First-principles data

formula & case & theory & remark & Cu 2p3/2 core-level binding energy relative to E_F (calibrated against one experimental peak) [eV] & ΔBE(Cu 2p3/2) vs. the substrate peak [eV] \\
\hline
pristine Cu(111) & surface Cu atom (bonded to 9 Cu, and to Si and I of the adsorbate; level with the adsorbate-free surface's top heavy atom) beside reacted SiH2I2 (split into H2ISi (on Cu) and I (on Cu)), at a coverage of 1.14/nm² & RPBE ΔSCF on r2SCAN+rVV10 geometries & its lab check passed, but had no case like this; other products may be lower & 933.15 & 0.34 \\